Simulation summary

When a surface O atom (bonded to Si, and to Al of the adsorbate; 0.5 Å below the adsorbate-free surface's top heavy atom) beside reacted AlEt3 (split into C4H10Al (on O) and C2H5 (on Si)) on SiO2 (amorphous, Si-CH3 coverage 4.1 nm⁻²) (coverage 0.69 per nm²) is calculated with r²SCAN+rVV10 (remark: one small patch, and a learned potential made the glass; other products may be lower), the internuclear distance of the oxygen-silicon bond is 1.61 Å and the d(O–Al_ads) is 1.70 Å.